Simulation summary

Compound & Space group & System & Theory & Remark & Substitution energy E_sub [eV] \\
\hline
Ga2SbAs & Pmm2 & Bi substituting for As (site 2 of 2), 1 in 6 & LDA & doubtful: it includes the strain energy of another functional's geometry & 0.74 \\
zinc-blende GaSb & F-43m & Se-for-Sb substitution (Se_Sb), on 1 of 16 sublattice sites & PET-OMat-S (machine-learned potential) & - & -0.37 \\
orthorhombic SnMoS₄ & Pmmn & Br-for-S substitution (Br_S) (next to 2 Mo and 1 Sn), on 1 of 16 sublattice sites & PBE+D3(BJ) & - & -0.29 \\
trigonal Zn₆S₅Se & P3m1 & As-for-S substitution (As_S) (site 4 of 5), on 1 of 15 sublattice sites & PET-MAD-S 1.6 (machine-learned potential) & - & 2.50 \\
BiSb₃Se₆ & - & Ti-for-Sb substitution (Ti_Sb) (site 1 of 3) in a sheet, on 1 of 6 sublattice sites & LDA & doubtful: it includes the strain energy of another functional's geometry & -1.76 \\
Sr2Sc2CAs2 & P-6m2 & Ge substituting for C, 1 in 4 & SCAN & doubtful: it includes the strain energy of another functional's geometry & -1.63 \\
monoclinic TaNb₂N₃ & Cm & S-for-N substitution (S_N) (next to 3 Nb and 3 Ta), on 1 of 18 sublattice sites & PBEsol & - & 2.34 \\
tetragonal Co₃NiSi₈ & I4/mmm & Cu-for-Ni substitution (Cu_Ni), on 1 of 4 sublattice sites & PBE & - & 1.40 \\
rhombohedral ScAlO₃ & R32 & Pb-for-Al substitution (Pb_Al), on 1 of 8 sublattice sites & PBEsol & - & 6.52 \\
PtPdTe2S2 & Pm & Br substituting for S (next to 2 Pd and 1 Pt), 1 in 8 & r2SCAN+rVV10 & doubtful: it includes the strain energy of another functional's geometry & 0.10 \\
orthorhombic CdHg₃Se₂Te₂ & Cmm2 & Sb-for-Te substitution (Sb_Te), on 1 of 8 sublattice sites & r2SCAN & doubtful: it includes the strain energy of another functional's geometry & 1.13 \\
hexagonal Ta₆AlSiC₄ & P-6m2 & O-for-C substitution (O_C) (site 1 of 2), on 1 of 16 sublattice sites & r2SCAN & - & -1.22 \\
NbAsP & C2/m & Cl substituting for P, 1 in 12 & MACE-MPA-0 (machine-learned potential) & - & 0.69 \\
orthorhombic Si₃GeSn₂ & Imm2 & P-for-Si substitution (P_Si) (next to 4 Sn), on 1 of 15 sublattice sites & PBEsol & - & -0.04 \\
rhombohedral BiSbSeTe₂ & R3m & Ge-for-Sb substitution (Ge_Sb), on 1 of 7 sublattice sites & PET-OMAD-S+D3(BJ) (machine-learned potential) & - & 0.05 \\
tetragonal GaBP₂ & P-4m2 & Cd-for-Ga substitution (Cd_Ga), on 1 of 8 sublattice sites & RPBE & doubtful: it includes the strain energy of another functional's geometry & 1.47 \\